DFT results

tetragonal PdNiPt4Fe6 in I4/mmm; GGA-PBEsol; energy relative to the composition-weighted average of Fe3Pt2Pd and Fe3Pt2Ni in their P4/mmm forms: 4.450 meV per atom; VRH Poisson's ratio: 0.296; polycrystalline longitudinal sound velocity: 5.173 km/s; transverse acoustic velocity v_T in polycrystalline form: 2.785 km/s; elastic Debye temperature θ_D: 393.7 K